Simulation summary

crystal	symmetry	case	functional	remark	work function Φ [eV]	measured
IrRhCoCu(11-20)	P3m1	6.6 Å thick	PBEsol	-	4.69	-
Co3Al(11-20)	P-6m2	6.4 Å thick	r2SCAN	-	4.38	-
Ba2CaCu2ZnO6(101)	P4/mmm	7.3 Å thick	EV93	-	3.20	-
Ta4ZnGaC2(11-20)	P-6m2	7.7 Å thick	r2SCAN	-	3.80	-
Sc3SeS2	Immm	(001) surface, 16.7 Å film	HSE06	-	2.89	-
AgCu3In(001)	P-1	6.1 Å thick	N12	-	3.79	-
NbWMo3	I4mm	(100) surface, 6.3 Å film	r2SCAN	-	3.94	-
dhcp FeH(11-20)	-	5.2 Å thick	PBEsol	-	4.03	-
Sc6As5Se	C2/m	(010) surface, 11.5 Å film	r2SCAN-L	-	3.91	-
HfTiMoCo	F-43m	(110) surface, 4.4 Å film	LDA	-	3.96	-
LaPb(001)	I41/amd	22.1 Å thick	HSE12	-	2.88	-
Ag(311)	-	4.9 Å thick	mBEEF	-	4.24	Ag (Fm-3m): work function 4.7 eV (clean surface)
V3CrMn(001)	Cmcm	4.0 Å thick	r2SCAN	-	4.69	-
CaFeNiSi2(100)	I-4m2	5.8 Å thick	r2SCAN	-	3.85	-
Sc2RhZn(110)	Fm-3m	4.6 Å thick	r2SCAN+rVV10	-	3.49	-
BaMg2Ag2Ga2(11-20)	R-3m	11.3 Å thick	HISS	-	3.71	-
Ba3Pd2Ga2	Immm	(100) surface, 10.9 Å film	r2SCAN+SOC	-	2.54	-
Au2Sn3(0001)	P63/mmc	19.7 Å thick	r2SCAN+rVV10	-	4.38	-
RuCuAl2(110)	Fm-3m	10.5 Å thick	r2SCAN	-	4.78	-
LaZnSi(110)	I41md	7.5 Å thick	OFR2	-	3.31	-
PdAu	-	slab model of the (100) surface, ~9 Å thick ({0001} of the parent hexagonal lattice), outermost Au replaced by Hg	TM	doubtful: the cells may differ in a second way, such as a distortion that only some of them made, so their differences needn't come from the stated change	4.71	-
Y3Ni2Si2(100)	Immm	8.0 Å thick	HSE06	-	3.40	-
NbRh2Al3	-	slab model of the (110) surface, with a thickness of about 8 Å, orientation given in the ordered crystal's own axes	BEEF-vdW	-	4.69	-
δ-NbNi3(001)	-	4.5 Å thick	r2SCAN	-	4.20	-
Au3Bi5Sb(10-10)	P31m	17.6 Å thick	HSE06	-	4.11	-
VNi2Ge	-	slab model of the (010) surface, ca. 8 Å thick, in the ordered crystal's own setting, outermost Ni sites occupied by Co	SOGGA	-	4.61	-
Ni2AuCuSn4(10-10)	P-3m1	7.0 Å thick	PBEsol	-	4.25	-
Mg3PtAu2(110)	P4/mmm	9.0 Å thick	PBEsol	-	4.13	-
Cu5Ge(100)	C2/m	11.4 Å thick	HSE06	-	4.02	-
Pd2Au5Ag2	-	slab model of the (001) surface, ca. 8 Å thick, in the ordered crystal's own setting, outermost Au sites occupied by Hg	r2SCAN	-	4.45	-
NiAu5In4(010)	C2/m	8.0 Å thick	PBEsol	-	4.37	-
Ga2PSb(010)	C2/m	3.7 Å thick	r2SCAN	doubtful	4.92	-